Simulation summary

monoclinic KO₃Cl(010) slab [P2₁/m], slab thickness = 11.2 Å by PBE+D3 => surface energy 0.33 J/m²
CoNi2 [C2/m], (100) surface, 6.0 Å film by PET-OMat-S (machine-learned potential) => surface energy 2.17 J/m²
TiIrSi2 [Pmc21], (010) surface, 9.3 Å film by LDA (remark: doubtful: it includes the strain energy of another functional's geometry) => surface energy 1.97 J/m²
BaSeS [Cc] by PBE+D3 => volume 31.3 Å³ per atom
NbWS₃Te [P3m1], chlorine-on-sulfur substitution (site 2 of 3), 1-in-12 replacement by PBE (remark: doubtful) => density of states within about 0.4 eV of the Fermi level 0.398 states/eV per atom
RuNiSi₄ [P4/mmm], platinum-on-ruthenium substitution, 1-in-4 replacement by PBE => density of states within about 0.4 eV of the Fermi level 0.283 states/eV per atom
Ti₂BSn [P6₃/mmc], neutral titanium vacancy, 32-atom supercell, referenced to the pure elements by PBEsol => defect formation energy 5.50 eV
BeHgZnTe3 [Cm], (010) surface, 8.5 Å film by PBE+D3(BJ) => calculated smallest direct gap 1.665 eV
Ba2Sn2HfZr3O12 [Cm] by PBEsol => energy of mixing from BaSnZr2O6 and BaSnHf2O6 in the Pmm2 structure 0.377 meV/atom
CaLaAlO4 [I4mm], Zn substituting for Al, 1 in 5 by HSE06 => calculated widest gap near the Fermi level 3.759 eV, calculated gap between filled and empty levels 0.487 eV, net spin moment of the cell 1 μB, largest spin moment on one atom 0.166 μB
tantalum monocarbide, (001) thin film, slab thickness of about 9 Å by LDA => density of states within about 0.2 eV of the Fermi level 0.320 states/eV per atom
gallium(III) arsenide, neutral arsenic-on-gallium antisite defect, 54 atoms per supercell by PBEsol+D3(BJ) (remark: doubtful) => net spin moment of the cell 0.072 μB